compound  space group  system  method  remark  result
alpha-quartz SiO2  P3221  B on Si's site next to N on O's site, charge -1, spin 1/2, about C1 symmetry, nucleus: O with 1 B at 1.47 Å and 1 Si at 1.58 Å, 2.43 Å from the atom with the most spin  HSE06 hybrid DFT  -  Fermi contact hyperfine coupling a_iso of ¹⁷O -3.71 MHz; anisotropic part b of the ¹⁷O hyperfine interaction (A∥ = a_iso + 2b) -4.20 MHz; ¹⁷O NQCC -5.99 MHz; asymmetry parameter η 0.20; Voronoi atomic spin population ρ 0.021 electrons; local s-channel spin population (PAW-sphere projection) 0.001 electrons
the gas-phase dissociation PtF2⁺ → PtF⁺ + F  -  -  ωB97M-V//ωB97X-D3(BJ)  not checked against measurements; a ground state's spin is unsure  dissociation energy at 0 K 2.86 eV
gas-phase reaction InCl2(OEt) → InCl2 + OEt  -  -  PBE0-D3(BJ)  -  interatomic distance from indium to the oxygen atom of the leaving ligand in the reactant 1.961 Å; total WMBO to the leaving ligand 0.80; relaxed force constant of the bond that breaks 311 N/m; QTAIM charge of the leaving ligand in the reactant -0.57 e; electronic bond dissociation energy without fragment relaxation 284 kJ mol⁻¹
unsupported 5-cation-layer Hf0.5Zr0.5O2 (001) slab cleaved from the antipolar Pbca phase  -  indexed on a 10.0 × 5.2 × 5.1 Å cell, Hf and Zr in alternate planes, bare  one-shot HSE06 on r²SCAN+rVV10 orbitals and geometries  not checked against measurements; the k-mesh can miss a band edge  IP (average of both sides) 7.83 eV; E_vac − E_CBM averaged over both faces 2.72 eV; computed VBM–CBM gap (counting any surface states) 5.10 eV
gaseous Mo(O)HCl  -  name: chlorohydridooxomolybdenum  ωB97M-V//ωB97X-D3(BJ)  -  lowest-energy spin multiplicity 3
TaSi2-on-TaSi2(10-12) thermal ALD (Si-terminated starting surface, TaBr5 pulse then SiH3Cl pulse)  -  doses: 10 Pa for 2 s then 100 Pa for 10 s, with 5 s purges  a mean-field microkinetic model on rev-vdW-DF2 (worse than guessing on published processes)  this model missed its lab check; some by-products' volatility is assumed; saturation is unsure, as dense layers rebuild the surface; a dose's limit may be the assumed depth at some temperatures  maximum ALD window temperature in a 50–400 °C scan 400 °C
amorphous In-Ga-Zn oxide (In:Ga:Zn = 1:3:2)  -  Zn atom (neighbours O at 1.92, 2.01, 2.03 and 2.25 Å; H at 1.60 Å; nearest metal Zn at 2.81 Å; 1.6 Å from the defect) at interstitial H (charge 0; as H on metal; nearest metals Zn at 1.6 Å, Ga at 2.5 Å, Zn at 2.8 Å, Ga at 3.0 Å and In at 3.2 Å)  LAK on r²SCAN geometries  a learned potential made the glass; the structure isn't a minimum in HSE06; the isotropic part lacks core polarization; this form is never the stable one in HSE06  a_iso(⁶⁷Zn) 15.7 MHz; ⁶⁷Zn hyperfine tensor eigenvalue closest to zero -11.3 MHz; intermediate-magnitude principal component of the zinc-67 hyperfine interaction 11.7 MHz; ⁶⁷Zn HFC tensor principal value of greatest magnitude 46.6 MHz
AlN  -  Al-site Ge, charge -1, atom: Al with 5 N at 1.95 to 2.05 Å, 4.7 Å from the defect  PBEsol ΔSCF on r²SCAN geometries  such values missed their lab check, which had only other elements  Al 2p core-electron binding energy shift (ΔCEBE) relative to the pristine lattice -0.73 eV
polar orthorhombic (Pca21) Hf0.5Zr0.5O2 with Ti on 6.25% of the cation sites  -  (111) film at -1% biaxial strain, one quasi-random Hf15Zr15Ti2O64 cell, single domain, axis 1 the long one and 3 along the polarization as counted from fluorite  DFT (PBEsol)  not checked against measurements  piezoelectric stress constant e33 -1.68 C/m2; piezoelectric stress constant e31 -1.70 C/m2; piezoelectric stress constant e32 -1.80 C/m2; piezoelectric stress constant e15 -0.31 C/m2; piezoelectric stress constant e24 0.79 C/m2
β-Si3N4(0001) surface with 6.0 NH2 and 6.0 NH groups per nm²  -  etch step (*N)2(*NH)SiF + H2O(g) → (*N)2SiF(OH)···*NH2 (H2O adding across the Si-N back bond (to *NH)), 1.50 nm² cell  RPBE//r²SCAN+rVV10  not checked against measurements  ΔE_ads before reaction (negative if bound) -0.15 eV; reaction energy ΔEr from the isolated reactants to the product 1.23 eV
amorphous HfO2 with 6.7 OH per nm²  -  reaction O-[C4H12NSi]* + HfCp2Me2 → O-Hf(C5H5)2Me* + [C4H12NSi]Me (HfCp2Me2 = bis(cyclopentadienyl)dimethylhafnium) at a full inhibitor layer of bis(dimethylamino)dimethylsilane (bound by SiMe2(NMe2)2 + H* → SiC4H12N* + C2H7N; 1.7 per nm²), less one molecule per cell,, 1.19 nm² cell, gas at 10 Pa  transition-state theory on HSE06-D3(BJ)//r²SCAN+rVV10  not checked against measurements; an unconfirmed saddle; one patch of a glass that a learned potential made; other bonds change too; with estimated vibrations  log10 of the net rate per site in s⁻¹ at 150 °C, ignoring competing reactions -24.3; log10 of the net rate per site in s⁻¹ at 250 °C, ignoring competing reactions -18.5; log10 of the net rate per site in s⁻¹ at 350 °C, ignoring competing reactions -16.0
interfacial In at coincident Cu(111)/Ru(0001)  -  one solute atom per 0.72 nm², matched at 13:12 surface cells, rotated by 16.1°, Ru strained by -2.7% and -2.7%  DFT (PBEsol)  the same calculation in r2SCAN missed its lab check; an idealized interface, with no sites tried inside the Ru; the conductor would break within itself first  Rice-Wang strengthening energy per solute atom (positive = strengthening, negative = embrittling), solute remaining on the Cu surface -0.94 eV
free sheet of graphene  -  one impact of a neutral 35 eV Ar atom, incident along the normal, on a line that passes 1.10 Å from C at the top and 1.11 Å from C at the top, slab at 0 K  r²SCAN molecular dynamics  not checked against measurements; one trajectory, not a mean  number of substrate bonds left broken 0.00
low-density a-InGaZnO4 (ρ = 4.75 g/cm³)  -  In atom (bonded to 4 O; to 5 O without the defect; 2.17 Å from the defect) at an O vacancy (charge +2; the missing O was bonded to 1 In, 1 Ga and 1 Zn; nearest metals Zn at 1.9 Å, In at 2.2 Å, Ga at 2.5 Å, Ga at 3.2 Å and Ga at 3.3 Å)  r2SCAN meta-GGA  not checked against measurements; a learned potential made the glass; without the cell's charged background, about 0.2 eV higher per unit of positive charge; with the core hole its sign may differ  initial-state In 1s core-level shift (CLS) from the mean In binding energy in the defect-free film 0.24 eV; initial-state chemical shift of the In 1s XPS binding energy from the same atom's defect-free value 0.95 eV
amorphous oxide of In and Zn in the atomic ratio 1:1  -  hydroxyl's O at interstitial H (charge -1; with two electrons trapped on metals)  LAK ΔSCF on r²SCAN geometries  a learned potential made the glass; most sites may ionize in a larger cell; some sites aren't minima in HSE06; most sites include a lasting rearrangement of the glass; most sites are probably less stable than at charge +1  1σ spread of the O 1s core-level binding-energy shift over 16 sites 0.51 eV
non-polar orthorhombic (Pbcn) HfO2 with Y on 12.5% of the cation sites and Ta on 12.5% of the cation sites  -  stress-free, one quasi-random Hf24Y4Ta4O64 cell  r²SCAN+rVV10  -  effective coordination of O atoms 2.8; average first-shell bond length of O 2.075 Å
amorphous MoO3 with 4.1 OH per nm² (a model of molybdenum's native oxide)  -  reaction C6H6N* + H2O → aniline + OH* at a full inhibitor layer of aniline (bound by aniline + OH* → C6H6N* + H2O; 2.7 per nm²), 1.46 nm² cell, gas at 10 Pa  transition-state theory on r²SCAN+rVV10  this method missed its lab check on layers' densities and losses; from a constrained structure, not a true saddle; one patch of a glass that a learned potential made; with estimated vibrations  activation energy for reaction out of the adsorbed state from the Arrhenius equation at 250 °C 0.75 eV; log10 of the first-order pre-exponential factor for reaction of the adsorbed species in s⁻¹ at 250 °C 15.1; decadic logarithm of the rate coefficient in s⁻¹ for reaction out of the adsorbed state at 250 °C 7.9; log10 of the reactive sticking probability at 250 °C -3.5
Mo monomer on bare GaAs(110)  -  -  rev-vdW-DF2  the same calculation in r2SCAN+rVV10 missed its lab check on metal adatoms; it lies within the top layers, so is no ordinary adatom; functionals disagree on its spin  energy of adsorption from the free atom (negative for stable adsorption) -3.468 eV
oxygen vacancy (V_O) close to the interface between amorphous SiO2 and amorphous InGaZnO4  -  0.8 Å into the amorphous InGaZnO4 from interface 1, at a site bonded to 1 Ga + 1 In + 1 Si  HSE06 hybrid DFT  one site in one model  total spin moment in charge state +2 0.00 μB; shortest Si-Ga distance across the vacancy in charge state +2 4.73 Å
single tin atom substituted into the rhodium lattice 1.8 Å beneath the (100) face  -  -  rev-vdW-DF2  this method missed its lab check on pure metals  substitutional energy of Sn at the Rh site (reference states: crystalline α-Sn and Rh) -0.56 eV; solute segregation energy (zero at the corresponding site 3.7 Å deep, negative where this site is more stable) -0.10 eV
CHC adsorbed on Ru(0001) with an N precoverage of 3.9 nm⁻²  -  1.02 nm² cell  optB88-vdW//rev-vdW-DF2  the same calculation in rev-vdW-DF2 missed its lab check on clean surfaces; the layer rearranges into a higher form than its reference, and a lower one may exist; the search may have missed a lower arrangement of the layer  energy of formation from CH4(g) and H2(g) 2.75 eV; change in adsorbate binding energy from the clean surface (positive = weakened, negative = strengthened) 0.78 eV
pristine TiN(100)  -  (benzene)(1,3-cyclohexadiene)ruthenium adsorbed on a full inhibitor layer of acetylacetone (enol) (bound by Hacac → C5H7O2* + ½ H2; 3.4 per nm²), less one molecule per cell,, 1.78 nm² cell  r²SCAN+rVV10  not checked against measurements; its electronic state is in doubt  molecular E_ads, negative for exothermic adsorption -0.62 eV
amorphous In-Ga-Zn-O (In:Ga:Zn = 1:1:4)  -  Ga atom (neighbours O at 1.81, 1.82, 1.84 and 1.89 Å; nearest metal Zn at 2.79 Å; 4.6 Å from the defect) at an O vacancy (charge +1; the missing O was bonded to 1 In, 1 Ga and 1 Zn; nearest metals Ga at 1.7 Å, In at 2.1 Å, Zn at 2.4 Å, In at 3.5 Å and In at 3.5 Å)  HSE06 on r²SCAN geometries  not checked against measurements; a learned potential made the glass; it may ionize in a larger cell; this method's Ga and In couplings were 30 to 70% too small in two measured radicals; the isotropic part lacks core polarization; this form is never the stable one in HSE06  isotropic hyperfine coupling a_iso of gallium-69 82.0 MHz; ⁶⁹Ga principal hyperfine coupling (smallest in magnitude) 77.0 MHz; principal ⁶⁹Ga hyperfine coupling constant of intermediate magnitude 77.0 MHz; ⁶⁹Ga HFC tensor principal value of greatest magnitude 92.0 MHz
surface reaction CH3Cl(ads) → CH3(ads) + Cl(ads) on C49-TiSi2(021) with Si termination (lattice parameters a < c < b)  -  -  r²SCAN+rVV10//rev-vdW-DF2  not checked against measurements  reaction energy with each species adsorbed separately -2.58 eV
gaseous La(dmap)3  -  dmap: 1-dimethylamino-2-propoxo  PBE0-D3(BJ)  -  shortest La-O bond in the coordination sphere of the central atom 2.244 Å; longest La–O distance from central atom to ligand 2.264 Å; shortest La-N bond in the coordination sphere of the central atom 2.701 Å; longest La–N distance from central atom to ligand 2.832 Å; IAO charge on the central La 1.18 e; net Bader charge on the La center 2.17 e
wurtzite MgO with 5 Be for Mg in 16 formula units  -  lowest arrangement found, stress-free, space group P1  HSE06 on r²SCAN+rVV10 geometries  not checked against measurements; the wurtzite cell's phonons weren't tested  computed VBM–CBM gap 5.53 eV
gas-phase dissociation AlMe2(NCO) → AlMe(NCO) + CH3  -  -  r²SCAN-D4//ωB97X-D3(BJ)  not checked against measurements  energy required to break the bond at T = 0 K 3.29 eV
a shorted capacitor of polar (Pca21) HfO2 (001) between Si-ended CoSi2(001) electrodes  -  8 cation planes thick, fluorite-type CoSi2 strained to fit the film, abrupt single-domain model, polarization counted from cubic fluorite  PBEsol in Quantum ESPRESSO on r²SCAN+rVV10 geometries  the same calculation in HSE06 missed its lab check; the electrode is strained by up to 5.6%  electron barrier height for polarization directed away from the interface 1.64 eV; Schottky barrier for electrons ΦBn (P toward the contact) 1.55 eV; depth of the valence-band maximum below the electrode Fermi level (P away from the interface) 2.75 eV; EF − EV at the interface that the polarisation points towards 2.84 eV
the gas-phase dissociation Te(NCO)2⁺ → Te(NCO) + NCO⁺  -  -  ωB97M-V//ωB97X-D3(BJ)  not checked against measurements  dissociation energy at 0 K 5.57 eV
amorphous In-Ga-Zn-O (In:Ga:Zn = 2:2:1)  -  O atom (bonded to 1 In, 1 Ga and 1 Zn at 1.78 to 2.16 Å), defect-free, quenched sample 4  HSE06 on r²SCAN geometries  such values missed their lab check; a learned potential made the glass  C_Q (e²qQ/h) of ¹⁷O -3.63 MHz
the reaction SiHI3* → SiI3* + H* on Ru/Si-terminated CsCl-type RuSi(110)  -  -  r²SCAN+rVV10//rev-vdW-DF2  the same calculation in rev-vdW-DF2 missed its lab check; the path may rise further; it probably has a faster way to split; only an estimate, as no saddle converged  intrinsic activation energy of the surface step, from the adsorbed reactant 0.30 eV; transition-state energy relative to the gas-phase reactant -0.95 eV
gas-phase CO⁺ formation via e⁻ + MoBr2(CO)4 → MoBr2(CO)3 + CO⁺ + 2e⁻  -  -  PBE0-D3(BJ)//ωB97X-D3(BJ)  not checked against measurements; a ground state's spin is unsure  thermochemical reaction threshold ΔE(0 K) 15.11 eV